Computed values

BEEF-vdW gives the (1 0 0) face of tetragonal Ag5F4Br in I4/m, #87 (3.9 Å thick film) a calculated minimum vertical band gap of 1.401 eV.
r²SCANh predicts that rhombohedral InGa6P5As2 in R3m, #160 has a calculated largest spacing between adjacent energy levels near the Fermi level of 1.372 eV and a calculated electronic gap between occupied and empty levels of 1.372 eV.
r²SCAN+D3(BJ) gives a neutral nitrogen-site vacancy (site 1 of 5) in rhombohedral Ga2Al3N5 in R3m, #160 (pure-element reservoirs, 40-atom supercell) an energy of formation of 4.33 eV.
r²SCAN+rVV10 gives a gallium-for-cobalt substitution in orthorhombic Ca2CoC2N2 in Ibam, #72 (1/4 substitution) a density of states N(E) averaged over approximately EF ± 0.4 eV of 0.220 states/eV per atom.
r2SCAN predicts that a neutral niobium-on-molybdenum antisite (next to 3 C and 3 N) in hexagonal NbMo3C2N2 in P-6m2, #187 (pure-element reservoirs, 32-atom supercell) has an energy of formation of -0.94 eV.
PBEsol gives a tin-for-titanium substitution in tetragonal Sc2TiInO in P4/mmm, #123 (1/6 substitution) a total magnetization of the cell of 0.075 μ_B.
PBEsol predicts that a lead-for-germanium substitution (site 9 of 13) in rhombohedral Ge13Si3 in R3m, #160 (1/39 substitution) (remark: doubtful: it relaxed to a cell whose proportions differ from the given one's by over 8%) has a calculated electronic gap between occupied and empty levels of 0.048 eV.
HSE06 gives a phosphorus-for-nitrogen substitution in hexagonal Sr3NBi in P63/mmc, #194 (1/6 substitution) (remark: doubtful: it includes the strain energy of another functional's geometry) a substitution energy E_sub of 0.30 eV.
GAM gives a neutral titanium-site vacancy in tetragonal TiMnPd6 in P4/mmm, #123 (cell size N_atoms = 32) a density of states N(E) averaged over approximately EF ± 0.4 eV of 0.863 states/eV per atom, a spin polarisation of the electronic states near the Fermi level of -1.80 %, a total magnetization of the cell of 18.25 μ_B and a maximum local spin moment of 4.164 μ_B.
GW (G0W0 from PBEsol) predicts that a thallium-for-indium substitution in wolframite InTaO4 (25% Tl doping) has a calculated largest spacing between adjacent energy levels near the Fermi level of 4.355 eV and a calculated electronic gap between occupied and empty levels of 4.355 eV.
HSE06 predicts that the (110) surface of Ti2NbPd in P4/mmm (11.2 Å film) has a calculated band gap of 0.00 eV.
AM05 gives a niobium-for-indium substitution in tetragonal CdIn2O4 in I41/amd, #141 (1/8 substitution) (remark: doubtful: it includes the strain energy of another functional's geometry) a substitution energy E_sub of -1.47 eV.